Calculated properties

## Ge [Ia-3]
LDA results
DOS near E_F (about ±0.2 eV): 0.191 states/eV per atom

## AlCSiTa [#160], lattice fixed to that of HfTaCSi
r2SCAN results
mean nearest-neighbour distance: 2.311 Å
Al-site bond length averaged over the 3 nearest neighbours: 2.108 Å